Within r²SCAN with HSE06 band edges, a phosphorus interstitial in cubic ordered GaAs0.25P0.75 (#215) is found to have a transition level above valence band (+1/0) of 0.62 eV, a transition level below conduction band (+1/0) of 1.32 eV, a transition level above valence band (0/-1) of 1.03 eV and a transition level below conduction band (0/-1) of 0.92 eV.
The (110) surface plane of tetragonal NdMgSn (#139) (NdSn termination above Mg) was studied in r²SCAN, where its work function equals 3.81 eV.
Within r²SCAN+rVV10, orthorhombic LaSe3 (#63) is found to have an exfoliation energy of 21.7 meV/Å², an exfoliation energy of 44 meV/atom, a layer states at Fermi level of 0.18 per eV per atom, a layer work function of 5.97 eV and a layer thickness between outermost nuclei of 9.06 Å.
perovskite yttrium scandate was studied in r²SCAN, where its formation energy equals -3.85 eV/atom.
Cobalt substituting for zirconium in t-zirconia was studied in HSE (remark: further charges may be stable), where its transition level above valence band (+3/-1) equals 1.32 eV, its transition level below conduction band (+3/-1) equals 4.41 eV, its transition level above valence band (-1/-2) equals 2.04 eV and its transition level below conduction band (-1/-2) equals 3.69 eV.
Within r²SCAN with HSE06 band edges, a missing carbon atom in monoclinic Ho2Si4CN6 (#14) (at the chemical potential limit most favorable to the defect) (remark: further charges may be stable) is found to have a formation energy with Fermi level at valence band top (charge +4) of -1.28 eV, a formation energy with Fermi level at valence band top (charge +3) of -0.88 eV, a formation energy with Fermi level at valence band top (charge +2) of -0.57 eV, a formation energy with Fermi level at valence band top (charge +1) of 1.72 eV, a formation energy with Fermi level at valence band top (charge 0) of 4.03 eV and a formation energy with Fermi level at valence band top (charge -1) of 7.42 eV.
Within r²SCAN, the (112) surface plane of tetragonal AgBiF4 (#141) (F termination above F and AgBi) is found to have a surface energy of 0.34 J/m2.
Within r²SCAN with HSE06 band edges, N on O's site in NaLi3SiO4 (I41/a) (site 16f at 0.05 0.42 0.7, in the growth that favours it most) is found to have a formation energy with Fermi level in mid gap of 1.83 eV.